Calculated properties

Calculations on [Sr(C5H7O2)(OH)(H2O)5] in water (dodecahedral, singlet, ligand bound by 2 carbonyl O; ligand, in any protonation state: acetylacetonate) with B3LYP-D4/C-PCM with 12 explicit outer waters yield a mean bond length from Sr to the ligand's carbonyl O of 2.515 Å, a mean bond length from Sr to hydroxide of 2.593 Å, a mean bond length from Sr to water of 2.727 Å, a number of hydrogen bonds donated to the outer waters of 8 and a number of hydrogen bonds accepted from the outer waters of 8.